{"compound": "Ru(0001) with one hcp-bound O atom per four top-layer Ru atoms (2×2 periodicity)", "system": "surface O atom (bonded to 3 Ru, and to Mo of the adsorbate; 0.1 Å above the adsorbate-free surface's top heavy atom) beside intact adsorbed MoF6, coverage 0.99 per nm²", "method": "r²SCAN+rVV10", "remark": "partly dissociated, with a bond stretched by over 18%", "smallest bonded O–Ru distance [Å]": 2.02, "length of the longest oxygen–ruthenium bond [Å]": 2.08, "surface–adsorbate O–Mo bond length [Å]": 2.12}